DFT results

formula; case; theory; remark; distance from Co to its nearest bonded Si neighbour [Å]; maximum Co–Si bond length [Å]; cobalt–chlorine bond distance to the adsorbate [Å]
bare CoSi2(111), ending in a Si-Co-Si trilayer; "surface Co atom (bonded to 7 Si, and to Cl of the adsorbate; 0.5 Å below the adsorbate-free surface's top heavy atom) beside reacted SiMe2Cl2 (split into C2H6ClSi (on Co) and Cl (on Co and Si)), coverage 0.91 per nm²"; r2SCAN+rVV10; other products may be lower; 2.26; 2.39; 2.39